DFT results

## pristine (100) surface of TiN, inhibitor layer of 1-hexene (bound by BuCHCH2 → C6H11* + ½ H2), 1.78 nm² cell
rev-vdW-DF2//r²SCAN+rVV10 results
remark: r2SCAN+rVV10 missed its lab check on layers' densities and losses; its electronic state is in doubt; the full layer is unfavourable at 200 °C and 100 Pa; this layer may not form
θ_sat, until sites run out or further molecules gain over 0.5 eV less than the first: 3.4 molecules per nm²

## bare molybdenum(110), inhibitor layer of iodoethane (bound by EtI → C2H5* + I*), 1.54 nm² cell
RPBE//r²SCAN+rVV10 results
remark: r2SCAN+rVV10 missed its lab check on layers' densities and losses
θ_sat, until sites run out or further molecules gain over 1.8 eV less than the first: 2.6 molecules per nm²

## bare TaN(100), cubic phase, distorted, inhibitor layer of (dimethylamino)trimethylsilane (bound by SiMe3(NMe2) → SiC5H14N* + ½ H2), 1.54 nm² cell
r²SCAN+rVV10 results
remark: this method missed its lab check on layers' densities and losses; its electronic state is in doubt
θ_sat, until sites run out or further molecules gain over 0.7 eV less than the first: 1.9 molecules per nm²

## amorphous HfO2 film surface with an areal OH density of 6.7/nm², inhibitor layer of CF3C2H4SH (bound by CF3C2H4SH + OH* → C3H4SF3* + H2O), 1.19 nm² cell
optB88-vdW//r²SCAN+rVV10 results
remark: r2SCAN+rVV10 missed its lab check on layers' densities and losses; one patch of a glass that a learned potential made
θ_sat, until sites run out or further molecules gain over 0.5 eV less than the first: 3.3 molecules per nm²